{"compound": "near-interface O vacancy with 2 incorporated H atoms in an amorphous Al2O3/bixbyite In2O3(001) stack", "system": "5.2 Å into the a-Al2O3 from interface 1", "method": "TASK", "remark": "one site in one model; one charge is only metastable; the same calculation in HSE06 missed its lab check", "+2/0 transition level above the VBM of bixbyite In2O3 [eV]": 3.13}